DFT results

Calculations on the gas-phase reaction HfCpCl3 + Si(OCH3)(OSiH3)3 → Hf(CH3O)Cl3 + Si(OSiH3)3(cyclo[CHCHCHCHCH]) (second reactant: a molecular model of a methoxy group; surface modeled: silica) with ωB97X-D3(BJ) (remark: another of the model's groups binds in the highest saddle, which may lie too low) yield a singlet TS entropy relative to isolated reactants (T = 298 K, p = 1 bar) of -265.4 J/(mol K) and a vibrational zero-point component of Δ‡H on the singlet PES referenced to the separated reactants of 5.1 kJ mol⁻¹.
Calculations on Fe on Al's site in α-Al2O3 (R-3c) (charge 0, spin 5/2, about C3 symmetry, nucleus: Al with 6 O at 1.85 to 1.97 Å, 2.82 Å from the atom with the most spin, mean of 3 alike) with HSE06 (remark: the isotropic part lacks core polarization) yield a ²⁷Al isotropic hyperfine coupling constant of 0.53 MHz and an axial part b of the aluminum-27 hyperfine interaction (A∥ = A$_{iso}$ + 2b) of 0.84 MHz.
With transition-state theory on rev-vdW-DF2//r2SCAN+rVV10, we obtain for the reaction Mo(NtBu)2(NMe2)2 → Mo(NtBu)2(NMe2)* + NMe2* (Mo(NtBu)2(NMe2)2 = bis(tert-butylimido)bis(dimethylamido)molybdenum) at a full inhibitor layer of trimethoxy(propyl)silane (bound by Si(nPr)(OMe)3 → SiC5H13O2* + CH3O*; 1.7 per nm²), less one molecule per cell, on bare TiN(100) (1.78 nm² cell, gas at 10 Pa) (remark: not checked against measurements; from a constrained structure, not a true saddle; with estimated vibrations) a log10(k/s⁻¹) from the adsorbed state at 250 °C of -1.3.
With r2SCAN+rVV10, we obtain for the removal of one surface atom as H2O(g) on rearranged model of free-OH-bearing amorphous SiO$_2$ with HCl adsorbed at an areal density of 2.8 nm⁻² (lateral cell area of 1.45 nm²) (remark: not checked against measurements; a rebuilt layer, which a real surface needn't reach; an upper bound; one patch of a glass that a learned potential made) a lowest removal energy found among the sites, with any ligands supplied by the surface of 0.72 eV.
With rev-vdW-DF2 with HSE06 band edges, we obtain for S on F's site in CaF2 (Fm-3m) (with the pure elements as reservoirs) (remark: not checked against measurements) a ΔH$_f$ (E$_F$ = E$_{VBM}$ + E$_g$/2) of 7.35 eV and a preferred defect charge q with the electron chemical potential at mid-gap of 0.00 e.
With r2SCAN+rVV10, we obtain for Ru(10$\bar{1}$0) + 8.7 O/nm² (adsorbed on the bare surface) (lateral cell area of 0.92 nm²) (remark: r2SCAN+rVV10's magnetism here may be an artefact) a total number of ruptured back bonds in the cell of 0.0.
With HSE06-D3(BJ)//r2SCAN+rVV10, we obtain for the reaction H* + H* → H2(g) (recombinative desorption) at two neighbouring atoms of a step's edge (Si-H and Si-H) on H-covered Si(001)-2×1 with unrebonded SB steps (4.73 nm² cell) (remark: not checked against measurements) an energy change of reaction, final state = separated products of 2.32 eV.
Calculations on [Ta(NO$_2$)(OH)$_4$(H$_2$O)]⁰(aq) (distorted octahedral, singlet, ligand bound by 1 O; ligand, in any protonation state: nitrite) with ωB97M-V/SMD//B3LYP-D4 with no outer waters yield a WBI between Ta and the ligand's donor O of 0.41, a min. Ta–O(hydroxo) Wiberg bond order (WBO) of 0.90, a max Wiberg BO for Ta–hydroxo bonds of 0.98 and a Ta–OH₂ bond order (Wiberg) of 0.29.
Calculations on N–Si bond cleavage in adsorbed SiN, leaving N* and Si*, on tetragonal WSi$_2$(112) with Si termination with harmonic transition-state theory on RPBE//rev-vdW-DF2 (remark: the saddle has no imaginary mode on a rigid slab) yield a log10 of the reverse reaction rate per site in s⁻¹ at unit coverages and 300 °C of 8.0.
Calculations on a peroxide center from intrinsic hole trapping (q = +2) in amorphous indium-gallium-zinc oxide with a metal atom ratio of 1:3:6 (located within a few Å of an O atom contributing to the VBM, whose bonds to Zn were originally 1.87, 1.91 and 1.92 Å long) with HISS (remark: a learned potential made the glass; not checked against measurements, and a related check on crystals missed; one site in one model) yield a charge-state transition level (2+/0) under the CBM of 2.60 eV and a charge-state transition level (2+/0) referenced to the VBM of 0.63 eV.
Calculations on the Sn$_\text{Ga}$ defect in indium gallium zinc oxide (P2/m, monoclinic) (chemically ordered cations, lowest-energy relaxed structure in each charge state) with HSE06 (remark: not checked against measurements) yield a formation energy relative to the unstrained crystal at -1.5% hydrostatic volume strain, charge +1, Fermi energy at the valence band edge of 156 meV, a formation energy relative to the unstrained crystal at +1.5% hydrostatic volume strain, charge +1, Fermi energy at the valence band edge of -150 meV, a strain-induced shift in formation energy under -2% in-plane biaxial strain on (001), q = +1, E$_F$ = E$_{VBM}$ of -12 meV, a strain-induced shift in formation energy under +2% in-plane biaxial strain on (001), q = +1, E$_F$ = E$_{VBM}$ of 33 meV, a change in defect formation energy at -1% strain under uniaxial stress along [100], charge state +1, Fermi level at the VBM of 4 meV and a change in defect formation energy at +1% strain under uniaxial stress along [100], charge state +1, Fermi level at the VBM of -4 meV.
With HSE06 ΔSCF on r2SCAN geometries, we obtain for the Mg$_\text{Ti}$ defect in anatase titanium(IV) oxide (charge 0, atom: Mg with 6 O at 1.94 to 2.51 Å, part of the defect) (remark: such values missed their lab check, which had only other elements; metastable, as the same atoms form a lower defect; the frozen core may make Mg's shifts 10 to 20% too large) a Mg 2p BE shift referenced to the magnesium-on-titanium defect with charge -2 of 0.52 eV.